{"formula": "Fe15Ni", "sg": "Pm-3m", "xc": "r²SCAN", "E_f [eV per atom]": -0.03}
{"formula": "Ba3MnO24Sr5Ti7", "sg": "Cm", "xc": "r²SCAN+U", "E_f [eV per atom]": -3.32}
{"formula": "AsMnRb", "sg": "P4/nmm", "xc": "r²SCAN+rVV10", "E_f [eV per atom]": -0.66}
{"formula": "La3NpS8Tl4", "sg": "R-3m", "xc": "r²SCAN+rVV10", "E_f [eV per atom]": -1.67}